- TaNb3N4 (space group R-3m), at a pressure of 1.5 GPa: optB88-vdW density of states N(E) averaged over approximately EF ± 0.2 eV 0.456 states/eV per atom